Calculated properties

ordered Mg3Sb1.5As0.5 (space group R-3m), at 4 GPa / HSE06@PBE / calculated minimum vertical band gap 0.810 eV
ordered Ge0.5Si2.5N4 (space group Pm), -2% biaxial strain in the (010) plane / HSE06+D3(BJ) / calculated minimum vertical band gap 5.695 eV